DFT results

compound, symmetry, theory, result
I₂PSbZn₄, "P2₁, no. 4", r2SCAN+rVV10, calculated direct band gap 1.88 eV
In₂NbS₂, "R3m, no. 160", r2SCAN+rVV10, total magnetic moment per atom 0.00 μB per atom
N₄YZr₃, "Pm3̄m, no. 221", r2SCAN meta-GGA, formation energy -1.91 eV/atom
GeLiRuTi, "F4̄3m, no. 216", r2SCAN meta-GGA, mean atomic volume 13.7 Å³/atom
BaNa₂O, "P4/nmm, no. 129", DFT (PBEsol), total magnetic moment per atom 0.00 μB per atom
Cu₃KSe₃, "Pm3̄n, no. 223", DFT (PBEsol), mean atomic volume 21.6 Å³/atom
Pd3Sb4Te5, P-3m1, "a learned potential, on a structure that the potential relaxed and DFT didn't", "mean atomic volume of the structure optimised with a machine-learned potential and not with DFT 24.76 Å³/atom; MLIP formation energy (MLIP-relaxed structure, no DFT relaxation) -0.223 eV/atom; energy relative to competing phases from a machine-learning potential, on a geometry optimized with the potential but not with DFT 129 meV atom⁻¹"
GaAlBr2Cl2, Fmm2, HSE06 hybrid DFT, calculated direct band gap 4.67 eV
MgS₂Zr, "P4/mmm, no. 123", "r2SCAN, for the best-conducting or the mean polarisation", lowest plasmon energy ħω_p (highest-conductivity or averaged polarization) 2.98 eV
Mn₂Se₅ThTl₂, "C2/m, no. 12", r2SCAN meta-GGA, "electron effective mass in the lightest direction 2.41 m₀; electron effective mass in the heaviest direction 10.78 m₀; m*_DOS,e 4.18 m₀; energy separation to the next conduction band at the CBM 0.23 eV; smallest vertical gap to the next band up among states near the conduction band edge 0.03 eV; hole effective mass in the lightest direction 0.43 m₀"
MgCdSn2P4, I-4, r2SCAN+rVV10, density 4.14 g/cc; decomposition energy ΔEd (compound minus competing phases) -1 meV atom⁻¹; atomisation energy per atom 3.32 eV/atom
CdCs₄P₂, "R3̄m, no. 166", HSE06 hybrid DFT, calculated direct band gap 1.73 eV